Task: estimate the r2SCAN+rVV10 result for Ba4Fe2S4I5 (I4/m).
Answer: formation enthalpy -1.8 eV per atom

Q: What does r2SCAN+rVV10 give for NiFeSe4 (C2/m)?
A: The formation enthalpy is -0.3 eV per atom.

Task: estimate the r2SCAN+rVV10 result for Cs2MnAuS4 (Amm2).
Answer: formation enthalpy -0.9 eV per atom

Task: estimate the r2SCAN meta-GGA result for Ni₇Si₄Y₃ (C2/m).
Answer: formation enthalpy -0.7 eV per atom

Q: What does r2SCAN meta-GGA give for In₅MgSn₂ (Pbam)?
A: The formation enthalpy is 0.0 eV per atom.

Q: What does r2SCAN+U give for O₁₃Ti₁₀ (C2/m)?
A: The formation enthalpy is -2.9 eV per atom.

Task: estimate the r2SCAN meta-GGA result for MnNb₃Ru₄ (Pmmm).
Answer: formation enthalpy -0.3 eV per atom

Task: estimate the r2SCAN meta-GGA result for Ag₂PdZn₅ (I4/mmm).
Answer: formation enthalpy -0.2 eV per atom

Task: estimate the r2SCAN meta-GGA result for O₇OsY₃ (C222₁).
Answer: formation enthalpy -3.1 eV per atom

Task: estimate the r2SCAN meta-GGA result for Sc₈Zr (Fmm2).
Answer: formation enthalpy 0.1 eV per atom

Task: estimate the r2SCAN+rVV10 result for KPuSe₄ (P4/nbm).
Answer: formation enthalpy -1.2 eV per atom

Q: What does r2SCAN meta-GGA give for Ta8Rh (I4/mmm)?
A: The formation enthalpy is -0.2 eV per atom.

Q: What does r2SCAN+U give for Li₅Mn₃O₈ (P1)?
A: The formation enthalpy is -2.2 eV per atom.

Task: estimate the r2SCAN meta-GGA result for BiMoTi₄ (C2/m).
Answer: formation enthalpy -0.1 eV per atom

Task: estimate the r2SCAN meta-GGA result for AgN₃O₄ (Pbca).
Answer: formation enthalpy 0.0 eV per atom

Q: What does r2SCAN meta-GGA give for CaP₂Pd₄ (Cmmm)?
A: The formation enthalpy is -0.8 eV per atom.

Q: What does r2SCAN meta-GGA give for FGd₄Na₅O₁₆Si₄ (I4̄)?
A: The formation enthalpy is -3.2 eV per atom.

Task: estimate the r2SCAN meta-GGA result for Li₄NpSc₃Se₈ (R3̄m).
Answer: formation enthalpy -1.8 eV per atom

Task: estimate the r2SCAN+U result for Br₆PuScTl (P3̄1c).
Answer: formation enthalpy -1.7 eV per atom

Q: What does r2SCAN meta-GGA give for BaCaIn₄Mg₂ (R3̄m)?
A: The formation enthalpy is -0.4 eV per atom.

Q: What does r2SCAN meta-GGA give for In₅Sb (Cmmm)?
A: The formation enthalpy is 0.0 eV per atom.

Task: estimate the r2SCAN meta-GGA result for BiF₆HgRb (P312).
Answer: formation enthalpy -2.3 eV per atom

Task: estimate the r2SCAN meta-GGA result for C₃Ga₃V₄Zr₂ (C2/c).
Answer: formation enthalpy -0.7 eV per atom

Task: estimate the r2SCAN meta-GGA result for BaKO₄Ta (I4mm).
Answer: formation enthalpy -3.0 eV per atom